{"formula": "Mg5S3Se2", "sg": "R3m", "xc": "PBEsol+D3", "directional harmonic mean hole mass ⟨1/mh*⟩⁻¹ [m₀]": 0.713}